DFT results

Within HSE06 hybrid DFT, BeCdZn2S4 (space group R3m) (-3% biaxial strain in the (0001) plane) is found to have a calculated band gap of 2.6 eV.

In the lab, TiS2 (C6, P-3m1) shows an optical gap of 0.7 eV (298 K, Ti1+xS2, x near 0). Within GFN1-xTB (tight binding), cubic TiS2 (space group Fd-3m) is found to have a calculated band gap of 0.3 eV.

Within HSE06 hybrid DFT, BeBaSiO4 (space group Cm) is found to have a calculated band gap of 6.3 eV.

Within PBEsol0, GaAg2BS4 (space group I-4) is found to have a calculated band gap of 3.4 eV.

Within HSE06 hybrid DFT, TaHfBa2O6 (space group Fm-3m) is found to have a calculated band gap of 0.0 eV.

MgBaS2 (space group Cmcm) was studied in DD-RSH-CAM, where its calculated band gap equals 3.9 eV.

Ge2C (space group I-4m2) was studied in HISS (remark: doubtful), where its calculated band gap equals 0.8 eV.

MgYCo4 (space group F-43m) was studied in HSEsol, where its calculated band gap equals 0.0 eV.

Within HSE06 hybrid DFT, La2SrS2H4 (space group I4/mmm) (same cell size and shape as SrAc2S2H4) is found to have a calculated band gap of 2.2 eV.

Al3InAs4 (space group P3m1) was studied in rev-vdW-DF2, where its calculated band gap equals 0.7 eV.

Measurements on Cd0.75Hg0.25Te (alloy, F-43m) find an optical gap of 1.15 eV (film, electrodeposited as x = 0.72, annealed at 300 C with Hg loss, optical absorption). Within LDA (VWN), Cd3HgTe4 (space group R3m) (remark: doubtful: the result may owe much to the strain of another method's geometry) is found to have a calculated band gap of 0.0 eV.

Pb2SiGe3 (space group P3m1) was studied in rev-vdW-DF2, where its calculated band gap equals 0.0 eV.

CdAu2GeS3Se (space group Cm) was studied in HSE06 hybrid DFT, where its calculated band gap equals 1.2 eV.

Ca2PdPtGe6 (space group Amm2) was studied in HSEsol, where its calculated band gap equals 0.0 eV.

RbCs3N6I2 (space group P4) was studied in AM05, where its calculated band gap equals 4.2 eV.

Within HSE06 hybrid DFT, Nb2TaZrN4 (space group Pmm2) is found to have a calculated band gap of 0.0 eV.

Within GW (G0W0@r2SCAN), Mg2ZnO3 (space group I4/mmm) (+2.4% uniaxial strain along [110], other dimensions held) is found to have a calculated band gap of 4.6 eV.

Within GW (G0W0@HSE06), Zn2BeHgS2Se2 (space group P2) ([001]–[010] shear strain: +3%) is found to have a calculated band gap of 2.4 eV.

Within HSE06+D3(BJ), OsNO2F6 (space group Cmmm) (pressure: 6 GPa) is found to have a calculated band gap of 3.4 eV.

Within r2SCAN+SOC, Ga4InAs2Sb3 (space group R3m) (uniaxially strained by +1.5% along [0001], zero transverse strain) is found to have a calculated band gap of 0.0 eV.

Within HSEsol+SOC, SnGe5N8 (space group Pm) is found to have a calculated band gap of 3.2 eV.

Within DD-PBE0, Rb2KTeH (space group P4/mmm) is found to have a calculated band gap of 4.1 eV.

Within r2SCAN meta-GGA, InBi3O (space group Pm-3m) is found to have a calculated band gap of 0.0 eV.

Within r2SCAN+SOC, HfMn2S6 (space group P-3m1) is found to have a calculated band gap of 0.2 eV.

Measurements on unstrained VO2 (monoclinic M) find a band gap of 0.7 eV (approximate, insulating low-temperature phase). Within PBEsol+U, paramontroseite VO2 (space group Pnma) (+2.4% biaxial strain in the (010) plane) is found to have a calculated band gap of 0.0 eV.

OsMn2Si (space group F-43m) was studied in HISS (remark: not the ground state), where its calculated band gap equals 0.0 eV.

Within HSE06 hybrid DFT, MgPb5 (space group P-62m) is found to have a calculated band gap of 0.0 eV.

GaCu2Mn (space group P4/mmm) was studied in HSE06 hybrid DFT (remark: not the ground state; doubtful: it relaxed to a cell whose proportions differ from the given one's by over 8%), where its calculated band gap equals 0.0 eV.

Within rVV10, TiHfTe4 (space group P2/m) (pressure: 1.5 GPa) is found to have a calculated band gap of 0.0 eV.

Within r2SCAN+D4, BeCd5Se2Te4 (space group P3m1) is found to have a calculated band gap of 0.7 eV.

Within revPBE0, AlGa3P4 (space group I-42m) is found to have a calculated band gap of 3.0 eV.

Sn2AuPd2 (space group C2/m) was studied in HSE06 hybrid DFT, where its calculated band gap equals 0.0 eV.